Ge3Sn3Si2 in No. 8, +1.5% biaxial strain in the (001) plane, other dimensions held by hybrid DFT (HSE06) → calculated minimum vertical band gap 0.623 eV, strain-induced change in total energy 5.073 meV/atom, average in-plane stress (tensile positive) 2.119 GPa
Pb3MgSe4 in No. 139 by evGW@r²SCAN → calculated minimum vertical band gap 0.896 eV, 50th-percentile optical transition energy 3.366 eV
Sr2Pb2Mg2P2BiSb in No. 8, on the lattice of Sr2Ca2Mg2P2BiSb by hybrid DFT (HSE06) → calculated minimum vertical band gap 1.074 eV
Ca3SiN3 in No. 148 by hybrid DFT (HSE06) → calculated minimum vertical band gap 1.396 eV
CaAgAuSiTe3Se in No. 1 by GW (G0W0@PBE) → calculated minimum vertical band gap 1.861 eV
GaAl4N5 in No. 87 by hybrid DFT (HSE06) → calculated minimum vertical band gap 5.288 eV, reciprocal of the direction-averaged inverse hole effective mass 0.567 m₀
CGa4Cl6O in No. 160 by DFT (LDA) → calculated minimum vertical band gap 2.517 eV
B8 BaO, -2.4% biaxial strain in the (11-20) plane by WC → calculated minimum vertical band gap 2.317 eV; vs lab value: unstrained BaO (NaCl type, Fm-3m): smallest direct gap = 3.98 eV (single crystal, 2 K, direct gap at X point)
cubic CdS in No. 216, +2% uniaxial strain along [110] by hybrid DFT (HSE06) → calculated minimum vertical band gap 2.030 eV, strain-induced change in total energy 1.654 meV/atom, σ (uniaxial, tension positive) 1.043 GPa; vs lab value: unstrained CdS (sphalerite, F-43m): band gap = 2.42 eV (298 K)
Ag3TaSSe3 in No. 160, +2% biaxial strain in the (11-20) plane, other dimensions held by hybrid DFT (HSE06) → calculated minimum vertical band gap 3.049 eV, reciprocal of the direction-averaged inverse hole effective mass 0.733 m₀, strain-induced change in total energy 3.143 meV/atom, average in-plane stress (tensile positive) 0.843 GPa
wurtzite-stannite Cu2CdSiSe4 by M05 → calculated minimum vertical band gap 2.594 eV, 50th-percentile optical transition energy 7.013 eV
C10H10Cl2CdN6O2 in P-1 by evGW@r²SCAN → calculated minimum vertical band gap 6.346 eV
C4Br4S3 in No. 2, at 2 GPa by HSE06+D3 → calculated minimum vertical band gap 2.570 eV, reciprocal of the direction-averaged inverse hole effective mass 2.643 m₀
Cu2CdO4 in No. 88, +1.5% biaxial strain in the (001) plane by SCAN0 → calculated minimum vertical band gap 2.729 eV
BaTa2Se2S4 in No. 8 by evGW0@r²SCAN → calculated minimum vertical band gap 2.217 eV
Cd3Pb4S3Se4 in R3m by mBEEF → calculated minimum vertical band gap 1.092 eV